First-principles data

* Cu in Fm-3m, W-N pair (W on Cu's site and interstitial N), 108-site supercell, 3.15 Å apart, sharing 3 host neighbours, N beside 6 Cu: r²SCAN relaxation volume difference ΔΩ_rel (pair minus sum of isolated defects) -0.3 Å3, maximum host-atom displacement 0.15 Å, Bader charge on W 0.56 e, minimum W-Cu distance 2.53 Å, distance of the tungsten atom from its nominal lattice position 0.07 Å, Bader charge on N -1.19 e
* cubic Al in No. 225, interstitial H paired with F sitting off-centre in the Al vacancy, 108-site supercell, F–H distance 2.19 Å, 2 shared host neighbors, F coordinated by 3 Al and H by 4 Al: r²SCAN relaxation volume difference ΔΩ_rel (pair minus sum of isolated defects) -0.4 Å3, maximum host-atom displacement 0.20 Å, Bader charge on F -1.03 e, minimum F-Al distance 1.95 Å, distance of the fluorine atom from its nominal lattice position 1.55 Å, Bader charge on H -1.11 e
* cubic AlNi in No. 221, pair of off-center substitutional O atoms on Ni sites, CsCl type structure, 108-site supercell, 2.64 Å apart, on lattice sites 2.86 Å apart, sharing no host neighbours, one O beside 1 Ni and 4 Al, one O beside 4 Al: r²SCAN relaxation volume difference ΔΩ_rel (pair minus sum of isolated defects) -2.7 Å3, maximum host-atom displacement 0.30 Å, q_Bader(O), lower of 2 distinct values -1.79 e, higher of the 2 distinct O Bader charges -1.70 e, minimum O-Ni distance 1.97 Å, off-centre shift Δr of O (min. of 2 unique values) 1.20 Å
* cubic Mo in No. 229, Al_Mo-C_i pair, 108-site supercell, pair separation 3.53 Å, 2 common host neighbors, C coordinated by 6 Mo: r²SCAN relaxation volume difference ΔΩ_rel (pair minus sum of isolated defects) 0.0 Å3, maximum host-atom displacement 0.38 Å, Bader charge on Al 1.04 e, minimum Al-Mo distance 2.75 Å, distance of the aluminum atom from its nominal lattice position 0.01 Å, Bader charge on C -1.49 e
* cubic Ag in No. 225, In_Ag–Zn_Ag defect pair, 4.13 Å pair in a 108-site cell, parent sites 4.11 Å apart, 4 host atoms common to both first shells: r²SCAN relaxation volume difference ΔΩ_rel (pair minus sum of isolated defects) 1.1 Å3, maximum host-atom displacement 0.04 Å, Bader charge on In 0.47 e, minimum In-Ag distance 2.92 Å, distance of the indium atom from its nominal lattice position 0.01 Å, Bader charge on Zn 0.33 e
* CuAl2 in I4/mcm, Ti-Ti pair (Ti on Al's site), θ phase structure, 96-site supercell, 3.37 Å apart, on lattice sites 3.19 Å apart, sharing 4 host neighbours: r²SCAN relaxation volume difference ΔΩ_rel (pair minus sum of isolated defects) 0.2 Å3, maximum host-atom displacement 0.25 Å, q_Bader(Ti), lower of 2 distinct values 1.11 e, higher of the 2 distinct Ti Bader charges 1.14 e, minimum Ti–Cu separation (smallest of its 2 different values) 2.64 Å, d_min(Ti–Cu), higher of 2 distinct values 2.66 Å
* cubic Ir in No. 225, Al_Ir-H_i pair, 108-site supercell, pair separation 1.83 Å, 3 common host neighbors, H coordinated by 3 Ir: r²SCAN relaxation volume difference ΔΩ_rel (pair minus sum of isolated defects) 0.7 Å3, maximum host-atom displacement 0.08 Å, Bader charge on Al 2.25 e, minimum Al-Ir distance 2.59 Å, distance of the aluminum atom from its nominal lattice position 0.19 Å, Bader charge on H -0.31 e
* cubic Rh in No. 225, O–O interstitial–interstitial complex, supercell of 108 sites, d(O–O) = 3.21 Å, no host neighbors in common, CN(O–Rh) = 4 each: r²SCAN relaxation volume difference ΔΩ_rel (pair minus sum of isolated defects) -0.1 Å3, maximum host-atom displacement 0.28 Å, Bader charge on O -0.86 e, minimum O-Rh distance 1.91 Å